Relaxed structures from a DFT study of these cases:
- a Ge dangling bond (backed by two Si and one Ge) with added NH2 near the interface of SiO2 on relaxed Si0.5Ge0.5(001)
- a Ge dangling bond (backed by two Si and one Ge) near the interface of SiO2 on relaxed Si0.5Ge0.5(001)

They can include metastable forms and reference structures, such as a clean host or a free molecule. Learned potentials proposed many of the starting structures, and made any amorphous part.

A periodic cell (Ge47H5NO72Si89, charge +1, net moment 1 μB), relaxed in HSE06:
214
Lattice="11.1006 0 0 0 11.1006 0 0.0499 0.6202 30.3851" pbc="T T T"
O 10.415 5.565 0.154
O 10.947 0.365 0.346
O 5.375 9.187 0.407
Ge 6.638 1.164 0.525
Ge 1.677 7.325 0.499
O 3.54 10.957 0.462
Si 4.694 4.791 0.722
Si 0.96 1.472 0.801
Si 6.614 6.301 0.756
Si 9.927 10.274 0.817
Si 9.515 4.459 0.927
Si 5.849 8.309 1.709
Si 2.709 0.328 1.825
Ge 5.626 2.934 1.924
Si 2.848 5.747 1.891
Ge 0.104 8.572 1.942
Si 8.227 0.166 2.047
Ge 10.981 3.045 2.112
Si 8.187 5.655 2.344
Ge 4.227 7.198 3.229
Ge 4.117 1.602 3.297
Si 1.455 4.392 3.315
Si 6.974 9.748 3.3
Si 1.53 9.91 3.307
Ge 9.723 7.189 3.361
Ge 9.588 1.582 3.454
Si 6.925 4.171 3.559
Ge 5.525 11.187 4.639
Ge 0.027 0.138 4.693
Si 2.779 3.007 4.715
Ge 0.027 5.726 4.72
Ge 5.5 5.691 4.733
Si 2.855 8.546 4.699
Si 8.361 8.538 4.77
Si 8.321 2.926 4.927
Ge 1.416 1.581 6.093
Si 4.103 4.352 6.142
Ge 1.456 7.14 6.091
Ge 6.982 7.089 6.103
Si 4.154 9.893 6.118
Si 9.718 9.902 6.13
Ge 6.923 1.465 6.152
Si 9.726 4.359 6.154
Si 2.777 0.157 7.478
Ge 0.026 2.988 7.522
Ge 5.538 2.966 7.496
Si 2.757 5.711 7.515
Si 8.336 5.697 7.509
Ge 0.032 8.539 7.504
Ge 5.576 8.533 7.491
Si 8.338 11.219 7.527
Ge 4.117 1.565 8.889
Ge 9.691 1.561 8.894
Si 6.976 4.325 8.881
Si 1.419 4.354 8.912
Ge 4.141 7.122 8.879
Ge 9.688 7.119 8.885
Si 1.438 9.908 8.893
Si 6.977 9.88 8.905
Si 2.785 2.995 10.276
Si 8.33 2.973 10.272
Ge 5.553 5.691 10.259
Ge 11.088 5.699 10.284
Si 2.794 8.542 10.273
Si 8.319 8.521 10.273
Ge 0.025 11.26 10.291
Ge 5.556 11.26 10.27
Si 9.681 9.881 11.628
Ge 1.446 1.603 11.689
Ge 6.95 1.597 11.679
Si 4.141 4.343 11.66
Si 9.679 4.323 11.662
Ge 1.419 7.121 11.651
Ge 6.948 7.116 11.665
Si 4.159 9.897 11.66
Si 2.775 5.692 13.028
Si 8.301 5.674 13.013
Ge 11.077 8.527 13.018
Si 8.322 11.238 12.993
Si 2.842 11.283 13.038
Ge 5.543 3.033 13.098
Ge 11.116 3.02 13.082
Ge 5.523 8.522 13.078
Si 1.42 9.928 14.313
Ge 9.663 1.554 14.377
Ge 9.683 7.025 14.39
Si 7.017 9.863 14.396
Ge 4.195 1.563 14.516
Si 1.453 4.376 14.483
Si 6.92 4.456 14.49
Ge 4.057 7.107 14.464
Si 8.297 2.989 15.729
Ge 11.111 11.23 15.727
Si 2.616 8.536 15.765
Si 8.365 8.478 15.753
Si 2.764 2.978 15.888
Ge 0.085 5.784 15.902
Ge 5.52 5.852 15.944
Ge 5.733 11.237 15.854
Ge 3.892 10.101 16.945
Si 10.163 9.411 16.951
Si 1.217 1.614 17.122
Si 0.814 7.769 17.107
Si 7.169 1.569 17.176
Ge 9.82 4.167 17.185
Si 4.238 4.289 17.244
Si 6.977 7.299 17.252
N 11.007 2.697 17.919
O 8.415 0.973 18.121
O 7.741 6.152 18.119
H 10.313 2.055 18.308
Si 5.488 2.618 18.384
O 3.378 5.115 18.418
O 6.42 8.383 18.357
H 3.966 9.817 18.436
O 1.805 0.819 18.461
O 9.773 9.838 18.498
O 4.342 1.478 18.685
H 0.35 3.126 18.733
O 1.022 7.604 18.746
Si 8.816 5.379 19.031
Si 8.895 10.979 19.224
Si 2.923 1.496 19.439
O 0.95 5.123 19.514
O 2.332 2.991 19.563
Si 2.465 4.579 19.638
O 9.861 6.465 19.628
O 6.028 3.075 19.842
Si 0.355 6.607 19.83
Si 6.563 9.052 19.823
O 7.56 10.323 19.837
O 9.854 0.658 20.296
O 8.07 4.647 20.263
O 5.113 9.564 20.348
O 3.135 0.908 20.902
Si 6.642 4.153 20.86
O 7.108 7.963 20.899
O 5.584 5.366 20.955
O 3.017 4.953 21.086
O 3.897 7.383 21.129
O 0.697 7.054 21.328
Si 4.214 5.88 21.625
Si 4.325 8.87 21.591
Si 10.42 11.389 21.79
O 3.03 9.703 22.041
O 9.907 9.881 21.998
O 0.923 11.395 22
Si 2.521 11.238 22.181
O 6.855 3.426 22.267
Si 6.854 7.948 22.505
O 5.43 8.693 22.779
O 9.776 1.281 22.867
Si 0.541 6.859 22.926
O 6.861 6.439 23.049
O 4.202 5.778 23.229
O 11.009 5.428 23.3
O 8.01 8.697 23.292
Si 9.549 9.095 23.355
O 10.609 7.923 23.52
O 3.075 0.694 23.588
O 1.961 7.041 23.651
Si 6.534 3.022 23.799
O 5.136 2.246 23.916
Si 9.249 1.955 24.237
O 9.734 3.465 24.212
O 7.641 1.955 24.277
Si 3.198 6.319 24.387
Si 10.084 4.976 24.549
Si 7.15 5.9 24.555
O 9.636 10.015 24.634
Si 4.008 1.412 24.711
O 6.561 4.393 24.672
O 8.748 5.862 24.716
O 2.734 5.058 25.256
O 3.936 7.399 25.319
O 3.1 2.482 25.494
O 9.798 1.252 25.581
O 6.505 6.951 25.607
O 4.643 11.498 25.814
O 10.883 5.082 25.934
Si 10.163 10.814 25.891
O 0.663 10.634 26.032
Si 3.151 3.886 26.274
Si 5.181 7.567 26.339
O 5.26 9.128 26.766
O 4.587 4.171 26.949
Si 4.489 10.518 27.114
O 9.469 10.226 27.226
O 2.905 10.261 27.326
Si 1.44 10.889 27.433
O 2.134 3.84 27.496
Si 10.603 5.012 27.516
O 1.38 1.365 27.707
O 4.958 6.681 27.67
O 9.1 5.522 27.844
O 10.797 3.487 28.065
Si 5.145 5.133 28.119
O 0.562 6.014 28.227
Si 1.172 2.841 28.291
O 6.691 4.695 28.276
O 5.006 11.145 28.533
Si 10.15 9.681 28.589
O 0.611 10.147 28.604
O 10.201 8.086 28.739
Si 7.964 5.379 28.982
Si 0.151 7.036 29.415
O 4.398 4.976 29.545
H 7.41 2.304 29.675
O 7.434 6.776 29.655
O 1.574 2.829 29.846
O 9.326 10.308 29.82
O 8.573 4.432 30.165
Si 5.047 11.26 30.177
H 2.76 8.939 30.359

A periodic cell (Ge47H5NO72Si89), relaxed in HSE06:
214
Lattice="11.1006 0 0 0 11.1006 0 0.0499 0.6202 30.3851" pbc="T T T"
O 10.428 5.553 0.146
O 10.947 0.36 0.349
O 5.372 9.183 0.423
Ge 6.644 1.157 0.532
Ge 1.684 7.319 0.502
O 3.54 10.957 0.464
Si 4.7 4.793 0.728
Si 0.959 1.47 0.798
Si 6.618 6.302 0.766
Si 9.928 10.27 0.824
Si 9.521 4.455 0.924
Si 5.852 8.306 1.724
Si 2.709 0.329 1.827
Ge 5.631 2.93 1.925
Si 2.854 5.743 1.899
Ge 0.108 8.566 1.943
Si 8.232 0.16 2.057
Ge 10.983 3.04 2.113
Si 8.196 5.65 2.344
Ge 4.233 7.191 3.241
Ge 4.124 1.596 3.298
Si 1.461 4.384 3.321
Si 6.98 9.742 3.311
Si 1.535 9.905 3.308
Ge 9.732 7.181 3.365
Ge 9.597 1.575 3.462
Si 6.934 4.165 3.56
Ge 5.531 11.182 4.646
Ge 0.037 0.129 4.7
Si 2.788 2.997 4.718
Ge 0.035 5.719 4.726
Ge 5.511 5.681 4.74
Si 2.859 8.542 4.705
Si 8.37 8.529 4.777
Si 8.327 2.921 4.932
Ge 1.433 1.566 6.099
Si 4.114 4.34 6.147
Ge 1.464 7.131 6.098
Ge 6.993 7.079 6.111
Si 4.161 9.887 6.123
Si 9.728 9.891 6.137
Ge 6.931 1.458 6.158
Si 9.734 4.351 6.16
Ge 0.04 2.973 7.517
Ge 5.547 2.955 7.507
Si 2.767 5.699 7.518
Si 8.346 5.688 7.522
Ge 0.04 8.528 7.515
Ge 5.584 8.526 7.492
Si 2.791 11.244 7.496
Si 8.349 11.21 7.53
Ge 9.711 1.549 8.891
Ge 4.134 1.552 8.908
Si 1.429 4.335 8.909
Si 6.987 4.313 8.893
Ge 4.153 7.112 8.877
Ge 9.7 7.108 8.902
Si 1.448 9.89 8.908
Si 6.986 9.869 8.904
Si 2.79 2.982 10.284
Si 8.36 2.96 10.272
Ge 5.559 5.686 10.263
Ge 11.1 5.67 10.287
Si 2.805 8.514 10.284
Si 8.323 8.517 10.278
Ge 0.033 11.249 10.3
Ge 5.583 11.247 10.287
Si 9.682 9.876 11.637
Ge 1.452 1.59 11.701
Ge 7.008 1.579 11.685
Si 4.143 4.341 11.661
Si 9.696 4.304 11.682
Ge 1.437 7.071 11.66
Ge 6.961 7.103 11.67
Si 4.172 9.877 11.659
Ge 5.594 3.044 13.044
Si 8.314 5.666 13.025
Ge 11.069 8.479 12.98
Si 2.85 11.259 13.032
Ge 0.03 3.003 13.113
Si 2.771 5.644 13.079
Ge 5.537 8.505 13.081
Si 8.369 11.241 13.053
Si 1.396 9.871 14.258
Ge 4.262 1.583 14.424
Ge 9.704 7.006 14.403
Si 7.026 9.847 14.408
Ge 9.708 1.569 14.47
Si 6.929 4.444 14.492
Ge 4.069 7.09 14.469
Si 1.452 4.32 14.565
Si 2.62 8.525 15.727
Ge 0.094 11.204 15.75
Si 8.3 3.026 15.778
Si 8.382 8.467 15.761
Ge 5.704 11.231 15.809
Si 2.825 2.868 15.883
Ge 0.047 5.748 15.953
Ge 5.519 5.836 15.952
Si 10.191 9.407 16.942
Ge 3.713 10.285 16.859
Si 1.978 0.895 16.975
Si 7.13 1.552 17.144
Si 0.829 7.756 17.085
Si 4.228 4.252 17.231
Ge 9.786 4.171 17.299
Si 6.947 7.327 17.259
N 10.921 2.792 17.818
H 10.345 1.983 18.012
O 8.358 0.919 18.079
O 7.642 6.232 18.229
O 6.356 8.464 18.301
H 3.925 9.873 18.311
Si 5.502 2.633 18.396
O 3.308 5.062 18.374
O 9.782 9.841 18.487
O 1.84 0.763 18.642
H 0.289 3.011 18.686
O 1.05 7.638 18.734
O 4.343 1.551 18.817
Si 8.788 5.469 19.064
Si 8.889 10.979 19.2
O 0.894 5.17 19.506
Si 2.915 1.545 19.564
Si 2.391 4.59 19.62
O 9.842 6.585 19.611
O 2.268 3.008 19.667
O 6.168 3.128 19.788
Si 0.339 6.665 19.812
Si 6.52 9.087 19.785
O 7.567 10.311 19.846
O 9.826 0.651 20.296
O 5.082 9.621 20.328
O 8.093 4.784 20.366
Si 6.663 4.209 20.858
O 5.538 5.365 20.938
O 7.031 7.966 20.854
O 3.182 1.013 21.049
O 2.959 5.032 21.05
O 3.895 7.427 21.118
O 0.682 7.097 21.324
Si 4.178 5.912 21.592
Si 4.307 8.919 21.573
Si 10.411 11.4 21.776
O 3.006 9.734 22.042
O 9.952 9.878 22.006
O 0.912 11.442 22.017
Si 2.505 11.267 22.233
O 6.823 3.452 22.263
Si 6.82 7.973 22.462
O 5.415 8.744 22.763
O 9.733 1.265 22.866
Si 0.521 6.866 22.91
O 6.82 6.47 23.032
O 4.168 5.797 23.202
O 7.998 8.711 23.226
O 10.997 5.425 23.275
Si 9.538 9.091 23.34
O 10.576 7.903 23.535
O 3.035 0.656 23.679
O 1.93 7.049 23.662
Si 6.5 3.044 23.787
O 5.11 2.247 23.912
Si 9.224 1.956 24.229
O 9.755 3.451 24.221
O 7.617 1.995 24.281
Si 3.18 6.328 24.371
Si 10.07 4.977 24.522
Si 7.12 5.915 24.526
O 9.592 9.984 24.646
Si 4.001 1.416 24.736
O 6.507 4.418 24.66
O 8.719 5.842 24.675
O 2.734 5.066 25.253
O 3.926 7.402 25.309
O 3.1 2.49 25.521
O 9.755 1.236 25.575
O 6.5 6.967 25.597
O 4.669 11.527 25.844
O 10.86 5.116 25.914
Si 10.13 10.801 25.884
O 0.634 10.633 26.022
Si 3.147 3.902 26.279
Si 5.172 7.575 26.326
O 5.242 9.133 26.762
O 4.582 4.183 26.959
Si 4.483 10.527 27.119
O 9.452 10.221 27.233
O 2.892 10.291 27.309
Si 1.42 10.904 27.414
O 2.126 3.858 27.5
Si 10.593 5.035 27.496
O 1.349 1.381 27.684
O 4.957 6.693 27.663
O 9.093 5.544 27.841
O 10.785 3.51 28.046
Si 5.144 5.148 28.121
O 0.558 6.032 28.208
Si 1.155 2.854 28.279
O 6.688 4.706 28.28
O 5.001 11.132 28.547
Si 10.145 9.687 28.591
O 0.604 10.16 28.595
O 10.202 8.093 28.754
Si 7.963 5.39 28.983
Si 0.156 7.038 29.413
O 4.399 4.994 29.548
H 7.416 2.293 29.679
O 7.435 6.784 29.661
O 1.555 2.827 29.834
O 9.324 10.312 29.825
O 8.575 4.436 30.158
Si 5.048 11.254 30.188
H 2.765 8.934 30.359
